Task: estimate the PBEsol result for a neutral Mo-site vacancy (next to 2 Mo, 4 Nb and 2 Ta) in TaNb₂Mo₅ in #139 (cell size N_atoms = 32).
Answer: N(E) within ~0.4 eV of EF 0.685 states/eV per atom

Q: What does r2SCAN give for a neutral Te-site vacancy (site 1 of 2) in ordered AgSn₀.₅Ge₀.₅Te₂ in #42 (cell size N_atoms = 32)?
A: The mean outward displacement of first-shell atoms from the defect site is 0.685 Å and the maximum host-atom displacement is 1.537 Å.

Task: estimate the LDA result for a Ru-on-Mg substitution in antifluorite magnesium germanide in #225 (substituted fraction x = 1/32) (remark: doubtful: the moment doesn't fit the electron count, so bands are partly filled on this k-mesh).
Answer: total spin magnetic moment of the cell 1 μ_B and highest spin magnetic moment among all atomic sites 0.501 μ_B

Task: estimate the vdW-DF-cx result for the (010) face of Ti₂VSi₂Ge in #65 (film thickness 10.7 Å).
Answer: WF 3.99 eV

Q: What does r²SCAN+rVV10 give for the (001) surface of CaCrO3 in Pnma (7.8 Å film) (remark: not the ground state)?
A: The WF is 5.23 eV.

Q: What does PBEsol give for the (101̄1) face of BaCaBiBr in #166 (film thickness 13.5 Å)?
A: The surface energy is 0.47 J m-2.

Task: estimate the r2SCAN result for CoCu₂Al₈ in #12.
Answer: N(E) within ~0.4 eV of EF 0.291 states/eV per atom

Q: What does PBEsol give for CrB-type NdPt?
A: The net magnetic moment μ is 1.74 μB per atom.

Task: estimate the HSE06 result for a vanadium-on-Mo substitution in γ-sodium molybdate (substituted fraction x = 1/4).
Answer: energy of substitution 1.15 eV

Task: estimate the PBEsol result for the (100) face of NbNiSi₂ in #129 (film thickness 7.1 Å).
Answer: surface energy 2.50 J m-2

Q: What does vdW-DF give for a Pt-on-Si substitution in FeB-type titanium monosilicide in #62 (substituted fraction x = 1/16) (remark: doubtful: it includes the strain energy of another functional's geometry)?
A: The energy of substitution is 0.05 eV.

Task: estimate the r²SCAN+rVV10 result for a Pb-on-Ag substitution in La₄Pt₃Ag in #25 (substituted fraction x = 1/4) (remark: doubtful: it includes the strain energy of another functional's geometry).
Answer: energy of substitution -0.62 eV

Q: What does PBEsol give for Al₄P₃N in #221?
A: The bulk modulus is 124 GPa.

Q: What does vdW-DF-cx give for the (100) face of Zr₃CoGe₂ in #62 (film thickness 10.6 Å)?
A: The theoretical band gap Eg is 0.00 eV.

Task: estimate the SevenNet-0 (machine-learned potential) result for the (0001) face of Nb₂V₃Mo₂ in #166 (film thickness 6.2 Å).
Answer: surface energy 3.10 J m-2

Q: What does PET-OMAD-S (machine-learned potential) give for a Ta-on-Au substitution in A15 Ti₃Au (substituted fraction x = 1/8)?
A: The energy of substitution is 1.77 eV.